DFT results

Within r²SCAN+rVV10, a freestanding ZrO2 membrane with (101) faces and 4 cation layers, derived from the polar oIII polymorph (Pca2_1) (1 O²⁻ relocated to the positive face from the negative face for every 74 Å², 1 by 2 surface cell, polar direction parallel to c) (remark: not checked against measurements; it may have no barrier to the lower form; only metastable) is found to have an expansion (+) or contraction (−) of the 1–2 cation layer spacing relative to bulk (numbering starts at the face the polarization points toward) of -9.6 %, an expansion (+) or contraction (−) of the 2–3 cation layer spacing relative to bulk (numbering starts at the face the polarization points toward) of 3.3 % and an expansion (+) or contraction (−) of the 3–4 cation layer spacing relative to bulk (numbering starts at the face the polarization points toward) of -7.4 %.